Computed values

| Formula | Space group | Case | Method | Remark | Result | lab value |
|---|---|---|---|---|---|---|
| Pd2PtNi5 | Cmmm | - | MACE-MPA-0 (machine-learned potential) | without LO-TO splitting | highest optical phonon frequency at Γ 234 cm^-1 | - |
| TaSbO5 | Pm | -4.5% biaxial strain in the (001) plane, other dimensions held | DFT-r2SCAN | - | computed minimum direct energy gap 3.186 eV | - |
| Hf2PtNiGe2 | P-4m2 | -1% (001) biaxial strain | GW (G₀W₀@PBE) | - | computed VBM–CBM gap 0.67 eV | - |
| Cs2PbBrI5 | I4mm | - | DFT-r2SCAN | - | computed VBM–CBM gap 0.00 eV | - |
| HgZn4S5 | R3m | - | PW91 | - | hole eff. mass (directional harmonic avg.) 0.481 m₀ | - |
| Pb4HgSnTe6 | P-3m1 | - | DFT-PBE | - | unit-cell parameter a 4.572 Å; c 22.32 Å; mass density 7.865 g/cm^3; average distance from each atom to its closest neighbor 3.205 Å | - |
| NbTe2 | R3m | - | rVV10 | - | frequency of the lowest Γ-point optical mode (negative values denote imaginary frequencies) 91.68 cm^-1 | - |
| ordered Ge0.25Si0.75O2 | Immm | +3% (010) biaxial strain | rigid-ion Morse (force field) | - | elastic strain energy 26.87 meV/atom; avg. in-plane stress (+ = tension) 15.86 GPa | - |
| Ta2NbCo9 | P4/mmm | -0.75% uniaxial deformation along [110] | DFT-PBE | - | mean transverse strain ε_trans 0.188 % | - |
| NaReO4 | I41/a | +1.2% biaxial strain in the (001) plane | WC | - | average volume per atom 13.9 Å³/atom | - |
| PrFe2GaBi | I4mm | - | SCAN | 4f moments left out | magnetization M 0.99 μ_B/atom | - |
| cubic perovskite potassium germanium iodide | - | - | r2SCAN+D3(BJ) | - | heat of formation -1.02 eV/atom | - |
| cadmium metastannate | C2/m | - | SCAN | - | computed VBM–CBM gap 0.89 eV | CdSnO3 (perovskite): band gap 3.0 eV |
| beta-tin nitride | - | - | DFT-PBE | - | incompressibility 106 GPa | Sn3N4 (γ, spinel, Fd-3m): bulk modulus 149 GPa (equation of state) |
| ordered Ge1.5Si1.5N4 | P-6 | (0001) in-plane biaxial strain of -2.25%, no out-of-plane cell relaxation | DFT-PBEsol | - | computed VBM–CBM gap 3.44 eV | - |
| ordered Mg0.5Zn0.5GeO3 | R3 | - | SevenNet-l3i5 (machine-learned potential) | - | frequency of the lowest Γ-point optical mode (negative values denote imaginary frequencies) 122.2 cm^-1 | - |